| formula | symmetry | system | functional | result |
|---|---|---|---|---|
| AlCuSTe | Cc | +1% biaxial strain in the (001) plane | r2SCAN | strain energy E$_s$ 1.110 meV/atom; direction-averaged in-plane stress σ$_{ip}$ (positive for tension) 0.783 GPa |
| SnHgLi$_2$SeTe$_3$ | Cm | +0.8% uniaxial strain along [010] | r2SCAN | strain energy E$_s$ 0.254 meV/atom; σ$_{uniaxial}$ (tensile > 0) 0.328 GPa |
| Al$_2$In$_2$P$_3$As | R3m | +3% biaxial strain in the (0001) plane | PBEsol | strain energy E$_s$ 18.79 meV/atom; direction-averaged in-plane stress σ$_{ip}$ (positive for tension) 4.106 GPa |
| PtHfSr$_2$O$_6$ | C2/m | -1.5% biaxial strain in the (001) plane | r2SCAN | strain energy E$_s$ 4.773 meV/atom; direction-averaged in-plane stress σ$_{ip}$ (positive for tension) -3.969 GPa |
| ordered MgS$_{0.5}$Te$_{0.5}$ | P3m1 | +2.25% biaxial strain in the (0001) plane, other dimensions held | PET-OMAD-S (machine-learned potential) | strain energy E$_s$ 8.119 meV/atom; direction-averaged in-plane stress σ$_{ip}$ (positive for tension) 2.002 GPa |
| Pb$_2$Mn | I4/mcm | +4.5% shear strain between [110] and [001] | MACE-MPA-0 (machine-learned potential) | strain energy E$_s$ 2.340 meV/atom; shearing stress 0.687 GPa |
| Al3P2As | I-4m2 | +1% biaxial strain in the (110) plane, other dimensions held | PBEsol | strain energy E$_s$ 2.278 meV/atom; direction-averaged in-plane stress σ$_{ip}$ (positive for tension) 1.758 GPa |
| NaLiRaSnSe4 | I-4 | +1.2% uniaxial strain along [001] | r2SCAN | strain energy E$_s$ 0.385 meV/atom; σ$_{uniaxial}$ (tensile > 0) 0.334 GPa |